Calculated properties

Formula  Space group  Case  Theory  Remark  Result
MoCr (1 1 0)  Pm-3m  12.7 Å film  vdW-DF-cx  -  average DOS within approximately ±0.2 eV of the Fermi level 0.914 states/eV per atom
NbNiSi (1 0 0)  P4/nmm  3.5 Å film  LDA  -  average DOS within approximately ±0.2 eV of the Fermi level 0.873 states/eV per atom
V2MoFe (1 1 0)  Fm-3m  4.1 Å film  HSE06  -  average DOS within approximately ±0.2 eV of the Fermi level 0.816 states/eV per atom
RuZn2Si (10-10)  P63/mmc  10.3 Å film  BEEF-vdW  doubtful  average DOS within approximately ±0.2 eV of the Fermi level 0.435 states/eV per atom
Ag3Cu (1 0 0)  P4/nmm  8.5 Å film  PBEsol  -  average DOS within approximately ±0.2 eV of the Fermi level 0.367 states/eV per atom
Ti4Mo3 (0 0 1)  C2/m  10.4 Å film  r2SCAN+SOC  -  average DOS within approximately ±0.2 eV of the Fermi level 1.087 states/eV per atom
SrMg2PtGa  -  (100) film, about 9 Å thick, with Al for the outermost Ga  HSE06  -  average DOS within approximately ±0.2 eV of the Fermi level 0.436 states/eV per atom
Ta4C2SbAs (11-20)  P-6m2  5.0 Å film  PBEsol  -  average DOS within approximately ±0.2 eV of the Fermi level 0.627 states/eV per atom
WRh8 (1 1 0)  I4/mmm  11.4 Å film  LDA  -  average DOS within approximately ±0.2 eV of the Fermi level 1.218 states/eV per atom
CaNiCN (1 0 0)  P4/nmm  8.6 Å film  TM  -  average DOS within approximately ±0.2 eV of the Fermi level 0.458 states/eV per atom
Sc3ZnGa3Ge2 (10-10)  P-62m  17.6 Å film  BEEF-vdW  -  average DOS within approximately ±0.2 eV of the Fermi level 0.470 states/eV per atom
Y2CoSi2  C2/m  (010) surface, 4.1 Å film  HSE12  -  average DOS within approximately ±0.2 eV of the Fermi level 0.321 states/eV per atom; spin polarisation near the Fermi level -13.44 %; largest single-site spin moment (m_max) 1.865 Bohr magnetons